Calculated properties

At the transition-state theory on rev-vdW-DF2//r²SCAN+rVV10 level, MoCl5 adsorbed on a full inhibitor layer of 3-hexyne (bound by hexyne + H* → C6H11*; 2.5 per nm²) on amorphous HfO₂ surface with an OH density of 6.7 nm⁻² (1.19 nm² periodic slab model) (remark: not checked against measurements; one patch of a glass that a learned potential made; the adsorbed precursor is ionized, so this holds only at about one per cell; with estimated vibrations) shows an Arrhenius activation energy of molecular desorption at 400 °C of 0.55 eV, a log10 k_des (k_des in s⁻¹) for desorption of the intact molecule at 250 °C of 11.3, a log10 k_des (k_des in s⁻¹) for desorption of the intact molecule at 400 °C of 12.5 and a log10 k_des (k_des in s⁻¹) for desorption of the intact molecule at 550 °C of 13.2.
According to harmonic transition-state theory on optB88-vdW//rev-vdW-DF2, *CH₃N(CH₃)CHO + *O → *CH₃N(CH₃)CO + *OH on Cu(111) (remark: the same calculation in rev-vdW-DF2 missed its lab check on barriers) has a log10 of the forward rate constant in s⁻¹ at 200 °C, per site at unit coverages of 5.7, a log10 of the forward rate constant in s⁻¹ at 300 °C, per site at unit coverages of 7.0, a log10 of the forward rate constant in s⁻¹ at 400 °C, per site at unit coverages of 7.8 and a log10 of the site-normalized backward rate constant in s⁻¹ at unit coverages, 300 °C of 5.6.
According to DFT (r2SCAN), (110) cleavage of BN (space group F4̄3m) (separated between two adjacent mixed B–N layers, originally 1.28 Å apart) (remark: on a k-mesh that may miss the band edges) has a calculated bandgap at a rigid opening displacement of 1.4 Å of 3.20 eV, a calculated bandgap at a rigid opening displacement of 1.9 Å of 2.88 eV, a calculated bandgap at a rigid opening displacement of 2.6 Å of 2.80 eV and a calculated bandgap at a rigid opening displacement of 3.6 Å of 2.79 eV.
At the RPBE ΔSCF on r²SCAN+rVV10 geometries level, a surface Ru atom (bonded to H and 9 Ru, and to Si of the adsorbate; 1.2 Å below the adsorbate-free surface's top heavy atom) beside intact adsorbed SiH3(NiPr2) on Ru(0001)-p(2×2)-O (θ = 1/4, hcp sites) (surface coverage 0.99 nm⁻²) (remark: its lab check passed, but had no case like this; at best metastable, as a reacted form is lower) shows a Ru 3d5/2 core-level binding energy relative to EF (calibrated against one experimental peak) of 279.63 eV and a XPS chemical shift of Ru 3d5/2 from the substrate component of -0.37 eV.
At the r²SCAN+rVV10 level, tetragonal P42/nmc ZrO₂ with Al and Ta substituting 6.25% and 6.25% of the cations, respectively (stress-free, Zr₂₈Al₂Ta₂O₆₄ SQS supercell, one configuration) (remark: not checked against measurements) shows a shortest axis of the pseudocubic unit cell of 5.055 Å, an intermediate pseudocubic lattice constant of 5.063 Å and a long-axis lattice parameter of the pseudocubic cell of 5.239 Å.
At the DFT (r2SCAN) level, interstitial Mg in amorphous Al₂SiO₅ (q = 0, average of the lowest-energy sites of the cells) (remark: this method missed its lab check; a learned potential made the glass) shows a nearest-neighbor distance of Mg of 2.00 Å.
According to transition-state theory on r²SCAN+rVV10, the reaction OH* + PhSH → SPh* + H2O (PhSH = benzenethiol) on amorphous SiO₂ surface with an OH density of 4.1 nm⁻² (1.45 nm² periodic slab, gas held at 10 Pa) (remark: this method missed its lab check on sticking probabilities; one patch of a glass that a learned potential made; the slab has a lower form) has an Arrhenius parameter Ea for the rate constant from the adsorbed state at 250 °C of 1.80 eV, a log10 of the attempt frequency for reaction from the adsorbed state in s⁻¹ at 250 °C of 11.1, a log10 of the rate constant from the adsorbed state in s⁻¹ at 250 °C of -6.3, a base-10 logarithm of the reverse rate coefficient in s⁻¹ at 250 °C of 1.8 and a log10 of the reactive sticking probability at 250 °C of -15.8.
According to HSE06 on r²SCAN geometries, an In atom (bonded to 5 O at 2.12 to 2.21 Å) in amorphous oxide of In and Zn in the atomic ratio 2:1 (quenched, defect-free, sample ID 2) (remark: such values missed their lab check, which had only other elements; a learned potential made the glass) has a quadrupole coupling constant C_Q of ¹¹⁵In of 284 MHz.
According to rev-vdW-DF2//r²SCAN+rVV10, the reaction [C6H5N]H* + InMe3 → [C6H5N]InMe2* + CH4 (InMe3 = trimethylindium) at a full inhibitor layer of aniline (bound by aniline → C6H6N* + ½ H2; 2.6 per nm²) on clean (110) facet of Mo (1.54 nm² periodic slab model) (remark: not checked against measurements) has an apparent activation energy relative to the separated reactants of 0.79 eV, an E(adsorbed products) − E(separated reactants) of -0.84 eV and a ΔEr for non-interacting reactants going to non-interacting products of -0.68 eV.
At the ωB97X-D3(BJ) level, gaseous MeCp⁻ (singlet, anion of: methylcyclopentadienyl radical) shows a minimum C-H bond length of 1.097 Å, a length of the longest C–H bond of 1.109 Å, a length of the shortest C-C bond of 1.416 Å and a longest bond distance R(C–C) of 1.509 Å.
According to RPBE//r²SCAN+rVV10, the reaction HCl(g) → Cl(surface) + 1/2 H2(g) on Cl-covered W(110) at a coverage of 1.2 Cl atoms/nm², starting from the clean surface (in-plane supercell area: 0.85 nm2) (remark: r2SCAN+rVV10 missed its lab check) has a mean reaction energy between zero coverage and this coverage of -1.44 eV.
At the ωB97M-V//ωB97X-D3(BJ) level, the gas-phase dissociation ZnMe(SiCl3)⁻ → Zn(SiCl3)⁻ + CH3 (remark: not checked against measurements) shows a ΔE of dissociation at 0 K of 1.28 eV.
According to CCSD(T)//ωB97X-D3(BJ), the gas-phase dissociative electron attachment e⁻ + Se(tBu)Cl → Se(tBu) + Cl⁻ (remark: not checked against measurements) has a 0 K thermochemical threshold energy of -0.81 eV.
At the r²SCAN with HSE06 band edges level, interstitial As in Si2ON2 (space group Cmc21) (with the pure elements as reservoirs) (remark: a lower state may be missing; not checked against measurements) shows a formation energy with the Fermi level at midgap of 5.49 eV and a thermodynamically stable charge state at EF = E_VBM + Eg/2 of 1 e.
At the PBEsol on HSE06 geometries level, a missing O atom complexed with a Mg atom occupying a Ga lattice site (V_O–Mg_Ga) in monoclinic Ga₂O₃ (charge 0, spin 1/2, on the O site with 3 Ga at a mean 1.91 Å and the Ga site with 6 O at a mean 2.00 Å, about C1 symmetry, nucleus: Ga with 5 O at 1.91 to 1.98 Å, 3.52 Å from the atom with the most spin) (remark: this charge is never the stable one; the isotropic part lacks core polarization) shows an isotropic hf interaction constant a of ⁶⁹Ga of 121 MHz and an anisotropic part (A∥ − a_iso)/2 of the ⁶⁹Ga hyperfine interaction of 6.78 MHz.
According to rev-vdW-DF2, tmeda adsorbed on Co/Si-terminated CoSi(100) precovered with 15.4 Si per nm² (1.56 nm² cell, tmeda: tetramethylethylenediamine) (remark: this method missed its lab check on clean surfaces; the surface itself rearranges; an adsorbed state may be short-lived; the layer is metastable; the clean surface's cell may differ in width) has a change in adsorption energy relative to the clean surface (positive = weaker binding) of 0.81 eV.
According to r²SCAN+rVV10, a free-standing (011) film of 3 cation layers cut from polar orthorhombic (Pca21) Hf0.5Zr0.5O2 (polar axis c, Hf and Zr in alternate planes, bare, faces named by its polarization as cut) (remark: not checked against measurements; the film left that phase as it relaxed, and what it became depends on the search; the k-mesh can miss a band edge) has an ionization potential (IP) on the positive-polarization side of 6.21 eV, an IE of the P⁻ face of 7.63 eV, an Eea (positively polarised face) of 2.13 eV, an electron affinity of the negative polar surface of 3.55 eV and a calculated Eg (counting any surface states) of 4.09 eV.
According to HSE06 (partly with r²SCAN force constants) + T-matrix and Boltzmann transport, a Pt atom occupying an Al lattice site (Pt_Al) in wurtzite AlN (space group P6₃mc) (charge state -3, off-center Pt, free-carrier scattering neglected, defect concentration 1×10²⁰ cm⁻³) (remark: the same calculation in r2SCAN missed its lab check on dopants that give free carriers; the defect's scattering is probably a little low) has an average inverse relaxation time for phonon-defect scattering at 2 THz of 480 ns⁻¹, an average inverse relaxation time for phonon-defect scattering at 3 THz of 290 ns⁻¹, an average inverse relaxation time for phonon-defect scattering at 4 THz of 58 ns⁻¹, an average inverse relaxation time for phonon-defect scattering at 6 THz of 170 ns⁻¹, an average inverse relaxation time for phonon-defect scattering at 8 THz of 210 ns⁻¹ and an average inverse relaxation time for phonon-defect scattering at 12 THz of 190 ns⁻¹.
At the PBEsol ΔSCF on r²SCAN+rVV10 geometries level, an O atom (bonded to H and C, and to Ta of the surface) of intact adsorbed EtOH on TaN(100) (cubic, clean, distorted) (surface coverage 0.65 nm⁻²) (remark: its lab check passed, but had no case like this; the thin slab distorts; the surface is metastable, as it has a lower form; the slab is probably too thin, so it may be 0.4 eV off) shows an O 1s core-level binding energy relative to EF (calibrated against one experimental peak) of 534.46 eV.
At the DFT (r2SCAN) level, Mn on Hf's site at the coherent twin boundary through the cations on (111) in HfN (space group Fm-3m) shows a magnetic moment of Mn at the site nearest the fault plane of 3.92 μ_B and a μ(Mn) far from the fault of 4.07 μ_B.
According to r²SCAN+rVV10 on rev-vdW-DF2 geometries, an ordered monolayer of the carboxylic acid C13H26O2 (R-COOH → RCOO* + H*, R = dodecyl, H* on a surface anion) on clean (1̄11) surface of monoclinic ZrO₂ (Γ = 2.25 molecules nm⁻², 1/cell) (remark: this kind of calculation missed its lab check; such changes were mostly too negative) has a coating-induced vacuum level shift without band bending of -0.70 eV.
According to r²SCAN-D4//ωB97X-D3(BJ), gaseous Co(CO)4 (name: tetracarbonylcobalt) has an ionisation energy (vertical) of 8.54 eV.
At the ωB97M-V//ωB97X-D3(BJ) level, the gas-phase dissociative ionization e⁻ + Pd(allyl)H → Pd(allyl)⁺ + H + 2 e⁻ (remark: not checked against measurements) shows a 0 K thermochemical threshold energy of 9.00 eV.
At the r²SCAN + T-matrix and Boltzmann transport level, a Li atom occupying a Sn lattice site (Li_Sn) in rutile SnO₂ (space group P4₂/mnm) (q = -3, defect density 1×10²⁰ cm⁻³, without phonon-carrier scattering) (remark: this method missed its lab check on dopants that give free carriers; the defect's scattering is probably a little low) shows an average phonon-defect scattering rate at 1.5 THz due to force-constant changes only of 4.5 ns⁻¹, an average phonon-defect scattering rate at 2 THz due to force-constant changes only of 130 ns⁻¹, an average phonon-defect scattering rate at 3 THz due to force-constant changes only of 92 ns⁻¹, an average phonon-defect scattering rate at 4 THz due to force-constant changes only of 100 ns⁻¹, an average phonon-defect scattering rate at 6 THz due to force-constant changes only of 150 ns⁻¹ and an average phonon-defect scattering rate at 8 THz due to force-constant changes only of 110 ns⁻¹.